Calculated properties

r2SCAN shifted to the HSE06 gap predicts that the cesium magnesium vanadium oxide CsMgVO4 [P21/m, No. 11] has an onset of direct absorption at 1 per μm of 5.24 eV, a theoretical onset above band gap of 0.03 eV, an onset of direct absorption at 10 per μm of 5.30 eV, a direct absorption at 589 nm of 0.00 per μm and an efficiency of an ideal solar cell 0.5 μm thick by direct absorption of 0.0 %. r²SCAN predicts that Nb4Ru4Ir [I4/mmm] has a plasma frequency of 4.25 eV, a rms Fermi velocity of 4.22 ×10⁵ m/s, a resistivity times mean free path of 12.3 ×10⁻¹⁶ Ω m², a lowest plasma frequency of 3.14 eV, a highest plasma frequency of 5.89 eV and a resistivity times mean free path along best axis of 6.58 ×10⁻¹⁶ Ω m².